Simulation summary

Within r²SCAN+rVV10, Fe adatom on a free-standing h-BN monolayer with a 21.8° 5-7 grain boundary with N-N bonds (at its most stable site) is found to have a z (mid-plane of the sheet = 0) of -1.82 angstrom, a Bader charge on the Fe atom of 0.85 e, a local magnetic moment on the Fe atom from Hirshfeld partitioning of 1.97 Bohr magnetons, a net spin moment of 2 Bohr magnetons and a shortest Fe-N distance of 1.76 angstrom.
An In atom (bonded to 6 O; 2.60 Å from the defect) at interstitial H (charge +1; as a hydroxyl; nearest metals In at 2.6 Å, In at 2.6 Å, In at 3.0 Å, Ga at 3.2 Å and In at 3.8 Å) in amorphous multicomponent oxide with In, Ga and Zn cations in a mole ratio of 3:1:1 was studied in LAK on r²SCAN geometries (remark: such values missed their lab check, which had only other elements; a learned potential made the glass), where its C_Q(¹¹⁵In) equals 261 MHz.
gaseous Si(NC4H8) (name: (pyrrolidino)silicon) was studied in PBE0-D3(BJ)//ωB97X-D3(BJ) (remark: not checked against measurements), where its VIE equals 6.46 eV and its adiabatic ionization energy (AIE) equals 6.37 eV.
Within ωB97X-D3(BJ), gaseous GaHF2⁻ (doublet, anion of: difluorohydridogallium) is found to have an energy of zero-point vibrations of 0.251 eV.